- TlSbF6 (C2/m, monoclinic): PBEsol mean bond length between the Tl site and its 6 nearest neighbours 2.758 Å
- TlAu2Sb (Pm): r2SCAN mean bond length between the Tl site and its 6 nearest neighbours 2.931 Å